First-principles data

Crystal & Space group & Functional & ΔE$_{g}$(ZPR) with r²SCAN phonons [meV] & Zero-point plus thermal band-gap renormalisation at 300 K (r²SCAN phonons) [meV] & Temperature coefficient of the bandgap dE_g/dT around 300 K using r2SCAN phonons [meV/K] \\
\hline
AgScS2 & P3m1 & r²SCAN's harmonic phonons, and in part a learned potential's expansion of a structure that it relaxed and DFT didn't & -101 & -156 & -0.300 \\
orthorhombic Mg$_{2}$AlGe$_{2}$P$_{5}$ & C222$_{1}$, orthorhombic & r²SCAN's harmonic phonons, and in part a learned potential's expansion of a structure that it relaxed and DFT didn't & -89 & -158 & -0.364 \\
triclinic LiAgCuMg$_{4}$In$_{2}$AlS$_{10}$ & P1, triclinic & r²SCAN's harmonic phonons, and in part a learned potential's expansion of a structure that it relaxed and DFT didn't & -230 & -382 & -0.785 \\
wurtzite boron monoarsenide & P6$_{3}$mc, hexagonal & r²SCAN's harmonic phonons, and in part a learned potential's expansion of a structure that it relaxed and DFT didn't & -90 & -124 & -0.202 \\